{"compound": "Bi2Te3 (bismuth telluride)", "system": "two-dimensional structure, +1% in-plane biaxial strain", "method": "GGA-PBE", "remark": "without LO-TO splitting", "highest zone-center phonon [cm⁻¹]": 138}
{"compound": "hexagonal La2O3", "space_group": "P-3m1", "system": "+0.75% biaxial strain in the (0001) plane", "lab value": "La2O3 (C-form, Ia-3): optical gap = 5.6 eV (film, onset of strong absorption, UV absorption edge)", "method": "HSE06@PBE", "calculated smallest direct gap [eV]": 5.812}
{"compound": "rhombohedral Co3PtSi4", "space_group": "R3", "method": "GFN1-xTB (tight binding)", "lowest optical phonon at the zone centre (negative if imaginary) [cm⁻¹]": 92.77}
{"compound": "monoclinic Na3F2Cl", "space_group": "C2/m", "method": "r²SCAN", "volume [Å³ per atom]": 15.5}